| compound | space group | case | method | result |
|---|---|---|---|---|
| CoAg4 | Ibam, orthorhombic | -0.75% axial strain in the [100] direction | r²SCAN | average DOS within approximately ±0.2 eV of the Fermi level 0.420 states/eV per atom; spin polarisation of the electronic states near the Fermi level -36.00 %; highest spin magnetic moment among all atomic sites 1.996 Bohr magnetons; strain energy 0.091 meV atom⁻¹; axial stress under uniaxial loading (tensile positive) -0.331 GPa |
| AgZn5 | Cmmm | +1.2% biaxial strain in the (001) plane | N12 | average DOS within approximately ±0.2 eV of the Fermi level 0.290 states/eV per atom |